Computed values

1. ZrTiPt2Si2 (P-4m2), -2.4% biaxial strain in the (100) plane, other dimensions held: r2SCAN+D3(BJ) ε(0) 19.5
2. trigonal Sr2CaMg6N6 (P-31m): DFT-r2SCAN theoretical band-gap energy 2.51 eV
3. Cd4ZnTe5 (I-4m2): Stillinger-Weber (force field) elastic tensor component C44 22.28 GPa, Voigt-Reuss-Hill Poisson ratio ν_VRH 0.307, polycrystalline longitudinal sound velocity 3.484 km s⁻¹, isotropic aggregate V_S 1.839 km s⁻¹, Debye temperature Θ_D from the average sound velocity 191.3 K
4. monoclinic MgCd2PbSSe3 (Pm), lattice fixed to that of MgCd2HgSSe3: PET-OMAD-S (machine-learned potential) (remark: without LO-TO splitting) top zone-centre optical mode 358 cm^-1